Computed values

| Crystal | System | Functional | Remark | ΔΔE_ads vs. clean surface (positive = weaker binding) [eV] |
|---|---|---|---|---|
| CH<sub>3</sub>OH adsorbed on a (111) iridium surface already carrying 3.1 acetylacetonate groups per square nanometer | 1.61 nm² cell, acac: acetylacetonate | RPBE//rev-vdW-DF2 | the same calculation in rev-vdW-DF2 missed its lab check on clean surfaces; the layer has a lower arrangement that the search missed; the search may have missed a lower arrangement of the layer; the clean surface's cell may differ in width; it binds differently on the clean surface | 0.11 |
| BH<sub>3</sub> on Rh(111) precovered with C5HF6O2 (hfac) at 1.3 per nm² | 1.57 nm² cell, hfac: hexafluoroacetylacetonate | optB88-vdW//rev-vdW-DF2 | the same calculation in rev-vdW-DF2 missed its lab check on clean surfaces; the clean surface's cell may differ in width | -0.06 |
| RuCp2 adsorbed on Ru(10-15) precovered with 8.9 O per nm² | 1.69 nm² cell | optB88-vdW//rev-vdW-DF2 | the same calculation in rev-vdW-DF2 missed its lab check on clean surfaces; the layer rearranges into a higher form than its reference, and a lower one may exist; an adsorbate's ring lies on the surface, and has nearly left its metal; an adsorbed state may be short-lived; the layer has a lower arrangement that the search missed; the search may have missed a lower arrangement of the layer | 1.11 |
| NH-precovered Mo(321) (10.8 NH per nm²) with adsorbed Mo(C<sub>6</sub>H<sub>6</sub>)<sub>2</sub> | cell cross-section 1.67 nm^2 | RPBE//rev-vdW-DF2 | the same calculation in rev-vdW-DF2 missed its lab check on clean surfaces; an adsorbed state may be short-lived; it may split as it lands; an adsorbate's ring lies on the surface, and has nearly left its metal; it binds differently on the clean surface | 2.97 |